Calculated properties

| formula | system | theory | remark | ΔBE(Ga 2p3/2) vs. the substrate peak [eV] |
|---|---|---|---|---|
| bare GaN(10-10) | surface Ga atom (bonded to 3 N, and to N of the adsorbate; level with the adsorbate-free surface's top heavy atom; one of 2 alike) beside the adsorbed product of the step N2H4 → NHNH2* + H* (N2H4 dissociates at a bond to H), coverage 1.01 per nm² | PBEsol ΔSCF on r²SCAN+rVV10 geometries | its lab check passed, but had no case like this; the product may have lower forms | 0.22 |